DFT results

When Al5 In1 N8 Y2 [No. 166] is calculated with PW91 (remark: doubtful: the cell and its end members may not have kept one structure), the energy of mixing from YIn3N4 and YAl3N4 in the R-3m structure is 37.98 meV/atom.